| compound | symmetry | method | result |
|---|---|---|---|
| Lu6FeSb2 | No. 189 | PBEsol | density 10.44 g/cm³; states at Fermi level 0.89 per eV per atom |
| ThOs3Al2 | P6/mmm | PBE | density 13.43 g/cm³; energy above competing phases 103 meV/atom; cohesive energy 6.68 eV/atom; states at Fermi level 1.40 per eV per atom |
| Na2LiI3 | No. 36 | r2SCAN+rVV10 | density 3.24 g/cm³; energy above competing phases 63 meV/atom; cohesive energy 2.75 eV/atom |
| RbCaI3 | No. 148 | r2SCAN+rVV10 | density 3.63 g/cm³; cohesive energy 3.25 eV/atom |